Computed values

Crystal	Functional	Remark	Result
magnesium(0001) on calcium fluoride (111) (fluorite structure)	r2SCAN+rVV10	this method failed a lab check: a work of adhesion's change between two substrates	work of separation 0.27 J/m²; effective work of adhesion min(W_sep, 2γ_metal) 0.27 J/m²; wetting angle θ 126 deg
C49-TiSi2/6H-SiC(000-1) contact	r2SCAN with HSE06 band edges	this method failed its lab check	Ec − EF at the interface 1.21 eV; EF − Ev at the interface 1.70 eV
interface of silicon with Si0.53125Ge0.4375Sn0.03125, strained to Si (001)	HSE06+SOC	-	band offset CBM(Si0.53125Ge0.4375Sn0.03125) − CBM(Si) 0.147 eV; band offset VBM(Si) − VBM(Si0.53125Ge0.4375Sn0.03125) -0.578 eV; theoretical Eg(Si) 1.123 eV; theoretical Eg(Si0.53125Ge0.4375Sn0.03125) 0.691 eV
1L MoSSe (S side down) on a Td-MoTe2 electrode	r2SCAN+rVV10	-	unrelaxed work of separation W_sep 0.276 J/m²; out-of-plane spacing between the 2D layer and the electrode 3.392 angstrom; WF of the contact 4.639 eV; change in E_vac after adding the 2D layer -0.541 eV